Computed values

acetic acid adsorbed on Si(111), with one Cl on each top Si atom (coverage 0.87 per nm², intact) was studied in r2SCAN+rVV10, where its closest nonbonded contact between adsorbate O and surface Cl equals 3.24 Å, its largest C-H bond length change, adsorbed minus free molecule equals 0.002 Å, its largest C-O bond length change, adsorbed minus free molecule equals 0.002 Å and its largest O-H bond length change, adsorbed minus free molecule equals 0.001 Å.